Formula	Space group	Functional	Lowest Γ-point phonon frequency excluding acoustic modes (imaginary reported as negative) [cm⁻¹]
Na2LiAlI4	I4/mmm	HISS+SOC	-91.32